Computed values

## alpha-quartz GeO2 [P3121], F on O's site next to Si on Ge's site, charge +1, C1 symmetry, local vibrational mode: the 6th highest of 9, in a phonon gap
r²SCAN results
share of the mode's kinetic energy (on an O 1.62 Å from the defect's Si, the highest in share of 3 such): 0.17
share of the mode's kinetic energy (on an O 1.62 Å from the defect's Si, the 2nd highest in share of 3 such): 0.14
share of the mode's kinetic energy (on the defect's Si): 0.12
share of the mode's kinetic energy (on a nearby O): 0.12
share of the mode's kinetic energy (on a Ge 3.18 Å from the defect's F): 0.09
share of the mode's kinetic energy (on a nearby Ge): 0.07

## 4H-CSi, Sc–F complex (Sc$_{\mathrm{Si}}$–F$_{\mathrm{i}}$), 4H polytype, charge 0, C1 symmetry, local vibrational mode: the only one, mainly a stretch of C-F
r²SCAN results
share of the mode's kinetic energy (on the defect's F): 0.52
share of the mode's kinetic energy (on a C 1.43 Å from the defect's F): 0.39
angle of the motion from the c axis (for the defect's F): 4 degrees